* Ba2YInO5 (Cmc21): DFT (r2SCAN) electron effective mass for density of states calculations 0.42 m0, 300 K effective density of conduction-band states N_C 6.8e+18 cm^-3, energy separation between the two lowest conduction bands 0.82 eV, m_h 6.5 m0, hole density-of-states effective mass 4.9 m0, N_v at 300 K 2.7e+20 cm^-3